Calculated properties

Within r2SCAN+rVV10, Sr2Au2SbAs (P-6m2) is found to have a D(E_F) of 0.059 per eV per atom. TiRuAs (P-62m) was studied in r2SCAN, where its D(E_F) equals 0.95 per eV per atom. Y6GaAs2Se3 (C2/m) was studied in r2SCAN, where its D(E_F) equals 0.26 per eV per atom. Zr4Co2N (Fd-3m) was studied in r2SCAN, where its D(E_F) equals 0.52 per eV per atom. SrPd9Sb2 (I4_1/amd) was studied in r2SCAN, where its D(E_F) equals 0.42 per eV per atom. Within r2SCAN+rVV10, Tl2Rh2USe6 (C2/m) is found to have a D(E_F) of 0.27 per eV per atom. ZrMo (Imma) was studied in r2SCAN, where its D(E_F) equals 0.91 per eV per atom. MnFe3Co8Ga4 (R-3m) was studied in r2SCAN, where its D(E_F) equals 0.42 per eV per atom. La3Rh3Ga8 (Immm) was studied in r2SCAN, where its D(E_F) equals 0.60 per eV per atom. ZrIn2Al (I-4m2) was studied in r2SCAN, where its D(E_F) equals 0.33 per eV per atom. Sr3Mg2Zn (P4/mmm) was studied in r2SCAN, where its D(E_F) equals 0.79 per eV per atom. Within r2SCAN+rVV10, Ba6RhAu (C2/m) is found to have a D(E_F) of 0.71 per eV per atom. MnFeOTe (P21/m) was studied in r2SCAN, where its D(E_F) equals 0.28 per eV per atom. Within r2SCAN, FeRuIrAl (F-43m) is found to have a D(E_F) of 0.42 per eV per atom. Within r2SCAN+rVV10, SnBiAsS (Pmm2) is found to have a D(E_F) of 0.063 per eV per atom. Mg2Au4Ga (C2/m) was studied in r2SCAN, where its D(E_F) equals 0.28 per eV per atom. Within r2SCAN, Zn7Ga5 (C2/m) is found to have a D(E_F) of 0.27 per eV per atom. Within r2SCAN, RbAu2Tl2 (C2/m) is found to have a D(E_F) of 0.40 per eV per atom. MgTa2Pd9 (I4/mmm) was studied in r2SCAN, where its D(E_F) equals 0.25 per eV per atom. Within r2SCAN+rVV10, EuPo (Fm-3m) is found to have a D(E_F) of 0.13 per eV per atom. Sr4RhPd (C2/c) was studied in r2SCAN, where its D(E_F) equals 0.43 per eV per atom. Within r2SCAN, ZrGa (I4_1/amd) is found to have a D(E_F) of 0.47 per eV per atom. Within r2SCAN, BaGe3 (P6_3/mmc) is found to have a D(E_F) of 0.34 per eV per atom. Within r2SCAN, Ca2Pt4InSb3 (P-4m2) is found to have a D(E_F) of 0.48 per eV per atom. La2Co2Te (P6_3/mmc) was studied in r2SCAN, where its D(E_F) equals 0.40 per eV per atom. Sc3Al (Pm-3m) was studied in r2SCAN, where its D(E_F) equals 0.79 per eV per atom. Hg4TeSe3 (Pmn2_1) was studied in r2SCAN+rVV10, where its D(E_F) equals 0.005 per eV per atom. Within r2SCAN, YMg4Ga2 (P4_2/mnm) is found to have a D(E_F) of 0.44 per eV per atom. La4CO2S (P2/m) was studied in r2SCAN, where its D(E_F) equals 0.34 per eV per atom. CaZr2Pd9 (P4/mmm) was studied in r2SCAN, where its D(E_F) equals 0.26 per eV per atom. Sc3Ga2Al (P4/mmm) was studied in r2SCAN, where its D(E_F) equals 0.41 per eV per atom. Within r2SCAN, Zr2NbSn (P4/mmm) is found to have a D(E_F) of 0.65 per eV per atom.